HSE06 hybrid DFT predicts that the (10-10) surface of ordered Si0.5Sn0.5 (P-3m1) (14.7 Å film, hydrogen-capped) has a calculated smallest direct gap of 1.294 eV and a surface energy relative to the bulk and H2 molecules of 0.237 J/m².

DFT (PBEsol) predicts that the (11-20) surface of lutetium scandium oxide (LuScO3) (P63/mmc) (3.5 Å film) has a calculated smallest direct gap of 3.310 eV.

HSE12s gives the (110) surface of Ag2BiSbSe4 (Imma) (8.6 Å film) a calculated smallest direct gap of 1.485 eV.

HSE12 gives the (100) surface of magnesium monosulfide (MgS) (P42/mnm) (10.2 Å film) a calculated smallest direct gap of 5.012 eV.

LDA+U predicts that AgZnInTe3 (Cm) (remark: doubtful: the gap is so narrow that the bands may be crossed or inverted) has a calculated smallest direct gap of 0.040 eV.

HSE03 gives the (11-20) surface of GaAl2BP4 (P3m1) (9.2 Å film) a calculated smallest direct gap of 1.674 eV.

HSE06 hybrid DFT predicts that the (010) surface of AuAlS2 (P2/c) (7.1 Å film) has a calculated smallest direct gap of 2.708 eV.

SCAN predicts that the (0001) surface of LaBiO3 (R-3) (9.9 Å film) has a calculated smallest direct gap of 1.732 eV.

r2SCAN meta-GGA gives Pb4CdS5 (Immm) a calculated smallest direct gap of 1.071 eV.

HISS predicts that a 2D sheet of ordered Sn0.75Ge0.25S0.25Se1.75 (Cm) (1 layer) has a calculated smallest direct gap of 1.512 eV and a hole mass (harmonic mean over directions) of 0.330 m_e.

MS1 predicts that AgBi2Se3Cl (P21/m) has a calculated smallest direct gap of 1.113 eV.

WC gives Ba2TlPCl2 (P-6m2) a calculated smallest direct gap of 0.615 eV.